MnIr8 (space group No. 139), point defect Ni(Ir) (next to 10 Ir and 2 Mn), 1-in-24 replacement by DFT (PBEsol) -> lattice constant a 8.044 Å, lattice constant c 3.794 Å, mean distance from the doped site to its 12 nearest neighbours 2.677 Å, change in volume per atom -0.776 %